Computed values

When ThCr2Si2-type SmCo2Si2 is calculated with r²SCAN, the enthalpy of formation is -0.7 eV atom⁻¹.

We ran r2SCAN+D4 on GaSiSe (P63mc) and found that its sliding barrier ΔE_slide is 1.17 meV/Å².